Crystal	Space group	System	Theory	Average surface stress (fxx + fyy)/2 (positive in tension) [N/m]
LaAu	Pnma, no. 62	(100) surface, outermost layer La, subsurface Au	r²SCAN	0.9
Y6RuO12	R-3, no. 148	(21-34) surface, outermost layer 2 O, subsurface Y2O	r²SCAN	0.4